{"compound": "a Ga vacancy with added H near the interface of Si3N4 on the polar faces of Al0.25Ga0.75N", "system": "3.2 Å into the Al0.25Ga0.75N from interface 1, the metal face, (0001), of Al0.25Ga0.75N against Si3N4", "method": "TASK", "remark": "one site in one model; shallow levels aren't counted; a broken-symmetry spin state", "stable charge state at the VBM of Al0.25Ga0.75N [e]": 1, "thermodynamically stable charge state at EF = E_CBM in Al0.25Ga0.75N [e]": -2}
{"compound": "initially bare Si(100), with buckled dimers (p(2×2)), after adsorbing 3.4 N per nm²", "system": "reaction NH3(g) → N(surface) + 3/2 H2(g), 1.18 nm² cell", "method": "rev-vdW-DF2//r²SCAN+rVV10", "remark": "r2SCAN+rVV10 missed its lab check on metals; a rebuilt layer, which a real surface needn't reach", "integral reaction energy at this coverage, averaged from zero coverage [eV]": -0.46}
{"compound": "HfO2 (hafnium oxide)", "space_group": "Pca21", "system": "H-N pair (H_i–N_O), charge -1, spin 1/2, on the O site with 3 Hf at a mean 2.10 Å, about C1 symmetry, nucleus: O with 3 Hf at 2.02 to 2.18 Å, 3.59 Å from the atom with the most spin", "method": "PBEsol on HSE06 geometries", "remark": "this charge is never the stable one; the electron may be partly the host's own", "¹⁷O hyperfine coupling (Axx + Ayy + Azz)/3 [MHz]": -18.6, "electron–nuclear dipolar coupling constant T for ¹⁷O (A∥ = A_iso + 2T) [MHz]": -3.85, "electric quadrupole interaction constant eQV_zz/h of O-17 [MHz]": 1.50, "Voronoi atomic spin population ρ [electrons]": 0.063}
{"compound": "polar o-ZrO2 co-doped on the cation sublattice with Sc (6.25%) and W (3.12%)", "system": "fully relaxed, one Zr29Sc2WO64 special quasirandom structure (SQS), single-domain, x_1 along the long axis and x_3 along P, with P referenced to fluorite", "method": "r²SCAN+rVV10", "remark": "not checked against measurements", "piezoelectric charge coefficient (d33) [pm/V]": -2.8, "piezoelectric charge coefficient (d31) [pm/V]": -3.9, "piezoelectric charge coefficient (d32) [pm/V]": -3.0, "piezoelectric charge coefficient (d15) [pm/V]": -3.6, "piezoelectric charge coefficient (d24) [pm/V]": 8.3, "piezoelectric strain coefficient d33,f of a laterally clamped film, along c [pm/V]": -4.82}
{"compound": "a-In–Ga–Zn–O with cation ratio In:Ga:Zn = 4:1:1", "system": "O atom (bonded to 4 In; 3.50 Å from the defect) at interstitial H (charge -1; as H on metal; nearest metals Ga at 1.6 Å, In at 2.0 Å, In at 3.1 Å, In at 3.3 Å and In at 3.4 Å)", "method": "LAK on r²SCAN geometries", "remark": "such values missed their lab check; a learned potential made the glass; usually not the lowest form at this charge; includes a lasting rearrangement of the glass; the sign means little, as η is near 1", "¹⁷O quadrupole coupling constant (C_Q) [MHz]": -2.00}
{"compound": "α-cristobalite SiO2(101) surface with 4.9 single silanol groups/nm²", "system": "reaction Zn-O-H* + GaMe3 → Zn-O-GaMe2* + CH4 (next cycle's ligand exchange; following O-H* + ZnMe2 → O-ZnMe* + CH4 and then O-ZnMe* + H2O → O-Zn(OH)* + CH4; the grafted Zn is bonded to one O and one OH of the surface), in-plane supercell area of 1.63 nm²", "method": "rev-vdW-DF2//r²SCAN+rVV10", "remark": "r2SCAN+rVV10 missed its lab check on barriers; a higher saddle may lie on the way; a lower path may exist", "energy barrier relative to the adsorbed reactants [eV]": 0.93, "TS energy relative to isolated reactants [eV]": 0.07, "reverse barrier height measured from the adsorbed product state [eV]": 1.39}
{"compound": "the gas-phase ligand exchange SiF2(CH3)2 + Al(CH3)3 → SiF(CH3)3 + Al(CH3)2F", "method": "ωB97M-V//ωB97X-D3(BJ)", "remark": "not checked against measurements", "enthalpy of reaction at 298 K [kJ mol⁻¹]": -41.3, "reaction free energy ΔG at 100 °C and 1 bar [kJ mol⁻¹]": -42.1, "reaction free energy ΔG at 200 °C and 1 bar [kJ mol⁻¹]": -42.7, "reaction free energy ΔG at 300 °C and 1 bar [kJ mol⁻¹]": -43.3, "reaction free energy ΔG at 400 °C and 1 bar [kJ mol⁻¹]": -43.9}
{"compound": "the aqueous cleavage of the Si-Si bond of SiF2-Si on an edge of a ten-atom cage cut from silicon and capped with H, as on a (100) face (a cluster model of silicon) by F⁻ with NH4⁺", "system": "3 further explicit waters, etchant at 1 mol/L, its parts already together, associative path", "method": "ωB97M-V/SMD//B3LYP-D4", "remark": "this method missed its lab check; no saddle was found, so a constrained structure stands in for it; in ωB97M-V/SMD it lies below a neighboring minimum, so is no barrier from that side", "ΔG_TS2 (Si-Si breaking, T = 25 °C, relative to the free reactants) [kJ mol⁻¹]": 25.9}
{"compound": "Al(N(CH3)2)(hfac) adsorbed on Al/Cu-terminated η2-CuAl(001) (axes b < c < a)", "system": "hfac: hexafluoroacetylacetonate", "method": "r²SCAN+rVV10//rev-vdW-DF2", "remark": "the same calculation in rev-vdW-DF2 missed its lab check", "formation energy from Al(s), CH4(g), NH3(g), H2O(g), HF(g) and H2(g) [eV]": 7.14}
{"compound": "clean GaP(110) surface", "system": "etch step ClF3(g) → Cl (on 1 P) + F (on 1 Ga and 1 P) + 2 F (each on 1 Ga), with the surface's Ga-P parted (ClF3 breaking its Cl-F bond), surface area of 1.25 nm² per cell", "method": "rev-vdW-DF2//r²SCAN+rVV10", "remark": "not checked against measurements", "reaction energy ΔEr from the isolated reactants to the product [eV]": -7.56}
{"compound": "Si2Cl6* → 2 SiCl3* over Ni–Si-terminated NiSi(111) bearing 2.6 PF3 per nm²", "system": "in-plane cell area 1.16 nm²", "method": "rev-vdW-DF2", "remark": "this method missed its lab check on clean surfaces' barriers; only an estimate, as no saddle converged; further bonds break past the saddle", "barrier height from the adsorbed reactant to the transition state [eV]": 1.30, "apparent activation barrier, referenced to the gas-phase reactant [eV]": 0.84}
{"compound": "InGaZnO4 quenched into the amorphous state at 3 K ps⁻¹", "system": "metal atom (of those within 4 Å) whose 1s level changes most at an O vacancy (charge +2)", "method": "LAK ΔSCF on r²SCAN geometries", "remark": "not checked against measurements; a learned potential made the glass; without the cell's charged background, about 0.2 eV higher per unit of positive charge; some sites include a lasting rearrangement of the glass", "Zn 2p BE shift vs. the defect-free film's Zn mean (average of 12 Zn sites) [eV]": 0.70, "lowest Zn 2p chemical shift from the mean zinc binding energy in the defect-free film (12 sites where the atom is zinc) [eV]": 0.20, "Zn 2p binding energy minus its mean over Zn atoms in the defect-free film, highest of 12 sites where the atom in question is Zn [eV]": 1.20, "Zn 2p BE shift vs. the defect-free film's Zn mean (average of the 8 sites with 4 O as bonded neighbors) [eV]": 0.54}
{"compound": "bare Pt(111) facet", "system": "reaction Pt(MeCp)Me3 → C9H15Pt* + H* (dissociative adsorption), A = 1.07 nm² per surface cell", "method": "r²SCAN+rVV10", "remark": "this method missed its lab check on barriers; its electronic state is in doubt", "ETS relative to separated reactants [eV]": -0.76, "reverse activation energy [eV]": 1.07}
{"compound": "H_O in a-InWO (In:W = 14:1)", "system": "averaged over sites", "method": "DD-PBE0", "remark": "a learned potential made the glass; not checked against measurements; only 6 of 12 sites gave a value; in r2SCAN it would probably ionise first at most sites", "lowest single-hop barrier from metal-bound H to hydroxyl, charge state +1 [eV]": 1.37}
{"compound": "the gas-phase oxidative addition RhH(CO)3 + SiHCl3 → RhH2(SiCl3)(CO)3", "method": "r²SCAN-D4//ωB97X-D3(BJ)", "remark": "the same calculation in ωB97M-V missed its lab check on transition metals' reaction enthalpies", "enthalpy of reaction at 298 K [kJ mol⁻¹]": -76.6}
{"compound": "H solute at the fcc Al Σ3 (111)[1-10] STGB (coherent twin)", "system": "at interstitial sites, 2.89 atoms nm⁻² of solute", "method": "r2SCAN", "remark": "the solute's site lies off the boundary plane", "shortest H-Al contact [Å]": 1.82, "normal expansion relative to the clean grain boundary [Å]": 0.01}
{"compound": "P_Al substitutional defect at the coincidence interface between IrAl(110) and O-terminated SiO2(0001) (α-quartz)", "system": "one solute atom per 1.27 nm², with SiO2 strained 1.4% and -0.6% to fit a 10:6 surface-cell match at 0° rotation", "method": "PBEsol", "remark": "the same calculation in r2SCAN missed its lab check; an idealized interface, with no sites tried inside the SiO2; the partner has distorted; the conductor would break within itself first; the fracture surfaces are metastable; the bare oxygen-rich face may have a lower form", "solute-induced change in the work of separation per solute atom in the Rice-Wang model, solute on the IrAl side after fracture (negative = embrittling) [eV]": -1.52}
{"compound": "α-alumina", "system": "H-Hf pair (H_i–Hf_Al), net magnetization 0 μB (q = +2), 1 μB (q = +1), metastable geometry for q = +2", "method": "HISS", "remark": "one charge is never the lowest (negative U); the pair isn't bound at some charges; one vibration describes it poorly; such barriers missed their lab check, and real ones can be far lower", "classical activation energy for hole capture at charge +1, from the CC diagram [eV]": 0.12}
{"compound": "gaseous S(OiPr)2", "system": "name: diisopropoxosulfur", "method": "ωB97M-V//ωB97X-D3(BJ)", "remark": "not checked against measurements", "IE_v [eV]": 8.35, "adiabatic IP [eV]": 7.64, "adiabatic electron affinity (AEA) [eV]": 0.07, "VDE (anion) [eV]": 2.55}
{"compound": "gaseous InF3(NCMe)", "system": "name: (acetonitrile)trifluoroindium", "method": "binary-encounter-Bethe (BEB) theory on G0W0 levels//ωB97X-D3(BJ)", "remark": "not checked against measurements", "total EI cross section (15 eV) [Å²]": 0.512, "total EI cross section (20 eV) [Å²]": 2.77, "total EI cross section (30 eV) [Å²]": 6.87, "total EI cross section (50 eV) [Å²]": 11.3, "total EI cross section (70 eV) [Å²]": 13.0, "total EI cross section (100 eV) [Å²]": 13.6}
{"compound": "Cu substituting for Si at the coincidence interface of Si-terminated NiSi2(111) with N-terminated TiN(111)", "system": "substituting on the most compressed Si site, one solute atom per 0.88 nm², matched at 7:12 surface cells, rotated by 10.9°, TiN strained by -2.8% and -2.8%", "method": "r2SCAN", "remark": "not checked against measurements; an idealized interface, with no sites tried inside the TiN", "E_seg relative to a substitutional site in bulk NiSi2 (negative if bound) [eV]": 1.90}
{"compound": "Ni (nickel)", "space_group": "Fm-3m", "system": "close-packed B-type step (triangular microfacet) on the (111) surface, not reconstructed, height of one monolayer", "method": "RPBE on rescaled PBEsol geometries", "remark": "the same calculation in r2SCAN+rVV10 missed its lab check", "step formation energy β per unit length extrapolated to infinite terrace width from 4.9–13.4 Å wide terraces [meV/Å]": 130.5}
{"compound": "InP (indium phosphide)", "system": "vacancy-Si pair (V_In–Si_In), charge -1, spin 1/2, about C1 symmetry, nucleus: In with 4 P at 2.54 to 2.61 Å, 2.55 Å from the atom with the most spin", "method": "r²SCAN on HSE06 geometries", "remark": "the isotropic part lacks core polarization; in a test radical the isotropic part was over 25% off the all-electron value", "isotropic part of the ¹¹⁵In hyperfine interaction [MHz]": -93.6, "b(¹¹⁵In) (A∥ = a + 2b) [MHz]": 2.19}
{"compound": "GaN with dual cation substitution by Mg (8.33%) and Si (8.33%) in the layered-hexagonal (h-BN-type) phase, layers held planar", "system": "in-plane cell vectors of the wurtzite phase's (0001) plane scaled by +2% biaxial strain, one special quasi-random Ga40Mg4Si4N48 cell", "method": "r²SCAN+rVV10", "remark": "not checked against measurements", "energy difference from the wurtzite film, E − E_film(wurtzite) [meV per formula unit]": 444.6}
{"compound": "BN", "space_group": "F-43m", "system": "C on N's site next to S on N's site, charge +1, spin 1/2, about Cs symmetry, nucleus: S with 4 B at 1.79 to 1.81 Å, part of the defect, 2.5 Å from the atom with the most spin", "method": "PBEsol on HSE06 geometries", "remark": "the isotropic part lacks core polarization", "A_iso(³³S) [MHz]": 20.7, "anisotropic ³³S hyperfine parameter b (A∥ = a + 2b) [MHz]": 10.9}
{"compound": "Rh interstitial in a-TeO2", "system": "q = +1 e, averaged over the simulation cells", "method": "r²SCAN+rVV10 on r²SCAN geometries", "remark": "not checked against measurements; a learned potential made the glass; a lower path may be missing", "overall barrier to travel 10 Å from the most stable position [eV]": 2.49}
{"compound": "Co interstitial in a-Si4O5N2", "system": "mean over the most stable site of each cell", "method": "HSE06 on r²SCAN geometries", "remark": "not checked against measurements; a learned potential made the glass; charge or spin leaves the guest in some cells; an electronic state is unsure; inside a band", "trap level Et − Ev (+3/+2) [eV]": -1.01}
{"compound": "Mo(110) with no preadsorbed species", "system": "band of the symmetric Mo-C stretch of C bonded to three Mo, O and W (mixed with the skeletal bend at C bonded to three Mo, O and W; the higher in wavenumber of 2 such; one mode per cell) at the reacting site after the step W(CO)6 → W(CO)5* + CO*, in-plane cell area of 1.1 nm²", "method": "rev-vdW-DF2", "remark": "such values missed their lab check in r2SCAN+rVV10; the product may have lower forms", "ν̃_harm [1/cm]": 530}
{"compound": "dangling bond on a germanium atom with two Ge and one O nearest neighbors, in the vicinity of the Al2O3/Ge(001) interface", "system": "0.9 Å into the Ge from interface 1, the upper (001) face of Ge against Al2O3, total charge 0, reaction: Ge• + HCl → Ge-Cl + H", "method": "LC-ωPBE", "remark": "one path at one site in one model; the released atom ends up bonded, not free; not checked against measurements", "forward energy barrier [eV]": 0.33, "reverse activation energy [eV]": 1.23, "energy of reaction (final minus initial state) [eV]": -0.90}
{"compound": "m-zirconia", "system": "Ti-La pair (Ti_Zr–La_Zr), charge -2, spin 1/2, about C1 symmetry, nucleus: Zr with 7 O at 2.06 to 2.23 Å, 3.27 Å from the atom with the most spin", "method": "HSE06", "remark": "hardly checked against measurements for such a metal; the isotropic part lacks core polarization", "axial hyperfine parameter b of ⁹¹Zr (defined by A∥ = a + 2b) [MHz]": -0.33}
{"compound": "the aqueous cleavage of the Ge-O bond of Ge(GeH3)2(OH)-OGeH3 (a cluster model of germanium's native oxide) by OH⁻", "system": "3 further explicit waters, etchant at 1 mol/L, associative path", "method": "LC-ωPBE-D3(BJ)/SMD//B3LYP-D4", "remark": "this method missed its lab check", "Δ‡G at 25 °C (greatest increase from the reactants or any preceding local minimum) [kJ mol⁻¹]": 44.9, "log10 of the Eyring rate constant per bond (s⁻¹) at 25 °C and 1 M etchant": 4.9}
{"compound": "MgO (magnesium oxide)", "system": "Mg-site Nb (Nb_Mg), total magnetic moment 2 μB for q = +1 and 3 μB for q = 0", "method": "HSE06 + one-dimensional multiphonon theory", "remark": "the carrier changes its orbital on the way; other routes probably dominate; such values missed their lab check badly, and real capture can be far faster", "direct nonradiative multiphonon electron capture cross section at T = 300 K, initial charge state +1 [cm²]": 1.9e-20, "direct nonradiative multiphonon electron capture cross section at T = 150 K, initial charge state +1 [cm²]": 3.4e-20, "direct nonradiative multiphonon electron capture cross section at T = 450 K, initial charge state +1 [cm²]": 1.5e-20, "direct multiphonon electron capture coefficient at 300 K for the defect in charge state +1 [cm³/s]": 3.7e-13, "activation energy of the electron capture cross-section near 300 K, charge state +1 [eV]": -0.02}